r²SCAN gives Dy2RhSi3 in P6_3/mmc, No. 194 an absorptive part of the interband relative permittivity at 0.5 eV of 31, an absorptive part of the interband relative permittivity at 0.75 eV of 33, an absorptive part of the interband relative permittivity at 1 eV of 24, an absorptive part of the interband relative permittivity at 1.25 eV of 16, an absorptive part of the interband relative permittivity at 1.5 eV of 20 and an absorptive part of the interband relative permittivity at 2 eV of 22.
r2SCAN+rVV10 predicts that KHg2RuBr8 in P-1, No. 2 has a hole effective mass mh* at 2° from [100] of 0.99 mₑ, an effective mass of holes in a direction inclined at 21° to [011] of 11 mₑ and an effective mass of holes in a direction inclined at 4° to [01−1] of 25 mₑ.
r²SCAN predicts that KTl3F6 in P2_1/c, No. 14 has a me* (DOS) of 2.7 mₑ, a 300 K effective density of conduction-band states NC of 1.1e+20 cm⁻³, an E_CB2 − E_CB1 of 0.00 eV, an effective mass (holes) of 4.7 mₑ, a mdh* of 4.7 mₑ and an effective DOS Nv (T = 300 K) of 2.5e+20 cm⁻³.
r²SCAN predicts that Y11Nb3O24 in P1 has an effective mass of electrons of 14.00 mₑ.
r²SCAN predicts that LaYPdPt in Amm2, No. 38 has an unscreened intraband plasma energy of 4.43 eV, a lowest bare plasma energy over all polarisations of 3.51 eV, a position of the lowest plasmon resonance of 11.67 eV, a fraction of incident sunlight absorbed by an opaque specimen of 46 %, a visible transmittance T_vis at a film thickness of 10 nm of 31 % and a width of the hyperbolic frequency range of 0.00 eV.
r2SCAN+U+rVV10 predicts that CsCaMnBr5 in C2/c, No. 15 has a Curie–Weiss temperature of -1.2 K.
r²SCAN gives ScCo3C in Pm-3m, No. 221 a Sc 3d orbital occupancy per atom of 1.9, a barycentre of the filled part of the Sc 3d band referenced to the Fermi energy of -2.53 eV, a Co 3d orbital occupancy per atom of 7.7, a barycentre of the filled part of the Co 3d band referenced to the Fermi energy of -2.33 eV, a C 2p orbital occupancy per atom of 3.6 and a barycentre of the filled part of the C 2p band referenced to the Fermi energy of -5.45 eV.
r2SCAN+SOC gives KY2NbO6 in C2/m a SOC-induced valence-band spin splitting of 0.00 meV, a spin-splitting coefficient αVB of 0.00 eV Å, a spin splitting of the conduction band of 0.00 meV and a conduction-band spin-splitting coefficient α of 0.00 eV Å.
r2SCAN+rVV10 predicts that C16H20Co3N14O12 in P-1 has an enthalpy of formation of -0.36 eV per atom.
r²SCAN gives V2PdPt9 in P4/mmm, No. 123 a size of the spin moment per vanadium atom with spin-orbit interaction included of 1.37 Bohr magnetons.
r2SCAN+rVV10 gives Cs3ICl2 in P-3m1, No. 164 a distance between the nearest cesium and chlorine atoms of 3.48 Å and a distance between the nearest cesium and iodine atoms of 3.79 Å.
r²SCAN gives HfZr5In2 in Pbam an absolute value of the nuclear quadrupole coupling constant of indium of 10.0 MHz and a highest nuclear quadrupole resonance frequency of indium of 1.67 MHz.